[PET-OMat-S (machine-learned potential)] tetragonal SrPdNiSb2 (P4/nmm), neutral Ni antisite on the Pd site, 30-atom cell, from the pure elements: E_form = 0.50 eV
[DFT (PBEsol)] Y3TaPt12 (P4/mmm), neutral Y vacancy (site 1 of 2), 32-atom cell: average DOS within approximately ±0.4 eV of the Fermi level = 0.597 states/eV per atom
[DFT (PBEsol)] Ta4NbMo5 (P4/mmm): average DOS within approximately ±0.2 eV of the Fermi level = 0.659 states/eV per atom, VRH shear modulus G = 87.84 GPa, Hill-averaged Young's modulus = 235.2 GPa, c11 = 407.1 GPa, c12 = 166.5 GPa, c13 = 158.9 GPa
[DFT (PBEsol)] ScZr4Cu (P4/mmm), (101) surface, 12.3 Å film: theoretical bandgap = 0.00 eV
[DFT (r2SCAN)] CaRhN (P4/mmm), (110) surface, 10.1 Å film: average DOS within approximately ±0.2 eV of the Fermi level = 0.380 states/eV per atom
[r²SCAN+rVV10] orthorhombic GeSi2 (Fmmm), Ge-site In (next to 2 Ge and 2 Si), 1 in 12 (remark: doubtful): energy of substitution = 0.88 eV
[DFT (PBEsol)] orthorhombic Hg3STe2 (Imm2): heat of formation = -0.15 eV/atom
[DSH] Mg2Cd3HgS6 (Cm), Sb substituting for S (next to 3 Cd and 1 Mg), 1 in 18 (remark: doubtful): theoretical largest gap near EF = 0.932 eV, theoretical energy of the lowest unoccupied state relative to the highest occupied state = 0.932 eV
[hybrid DFT (HSE06)] monoclinic K2SrZn2S4 (C2/m): theoretical largest gap near EF = 3.216 eV, theoretical energy of the lowest unoccupied state relative to the highest occupied state = 3.216 eV
[SOGGA] trigonal Sr2CaAg3 (P-3m1), (11-20) surface plane, 8.0 Å film: theoretical bandgap = 0.00 eV
[DFT (r2SCAN)] tetragonal Ag3Cu (P4/nmm), (100) surface plane, 4.3 Å film: average DOS within approximately ±0.2 eV of the Fermi level = 0.265 states/eV per atom
[DFT (PBEsol)] ilmenite-type magnesium metatitanate, (10-11) surface plane, 4.2 Å film: E_vac − E_VBM = 5.39 eV
[rev-vdW-DF2] tetragonal Pt2PdZn4 (I4/mmm), neutral Zn antisite on the Pt site, 28-atom cell, from the pure elements (remark: doubtful: it includes the strain energy of another functional's geometry): E_form = 1.26 eV
[DFT (PBEsol)] tetragonal Ti3Ge2 (P4/mbm), neutral Ti vacancy defect (4-fold site), 30-atom cell, Ge-rich: E_form = 1.75 eV
[hybrid DFT (HSE06)] orthorhombic Ca2YAu3 (Cmmm), (010) surface plane, 22.8 Å film: theoretical bandgap = 0.00 eV
[MACE-MPA-0 (machine-learned potential)] tetragonal Ga2PAs (P4/mmm): c44 = 29.71 GPa, Hill-averaged Poisson ratio = 0.286, polycrystalline P-wave velocity = 4.981 km/s, transverse elastic wave velocity in the polycrystal = 2.725 km/s, Debye temperature from elastic constants = 346.5 K
[HSE06@PBE] zirconium dioxide, film with its surfaces parallel to the (110) planes, about 7 Å thick: theoretical Eg (direct) = 5.213 eV
[TM] rhombohedral Ta2Cr2O11 (R-3m), free-standing 2D crystal, 1 layer (remark: doubtful: it includes the strain energy of another functional's geometry): heat of formation = -2.10 eV/atom
[DFT (PBEsol)] tetragonal Cu2CrSnS4 (P-42m): net spin moment = 0.40 μB/atom
[r²SCAN-L] rhombohedral MgPd5 (R32), Pd-site Au (next to 2 Mg and 10 Pd), 1 in 20 (remark: doubtful: it includes the strain energy of another functional's geometry): energy of substitution = -0.20 eV
[HSEsol] tetragonal RuPt5 (P4/mmm), (110) surface plane, 5.8 Å film: vacuum work function = 5.66 eV
[rev-vdW-DF2] cubic ZrTiMoPd (F-43m): average DOS within approximately ±0.4 eV of the Fermi level = 0.630 states/eV per atom
[DFT (LDA)] tetragonal Ti5Zn4Al (P4/mmm): average DOS within approximately ±0.2 eV of the Fermi level = 1.120 states/eV per atom, maximum atom-resolved spin moment = 0.000 μB
[DFT (PBEsol)] tetragonal Sc3PdO (I4/mcm), (100) surface plane, 6.0 Å film: average DOS within approximately ±0.2 eV of the Fermi level = 0.936 states/eV per atom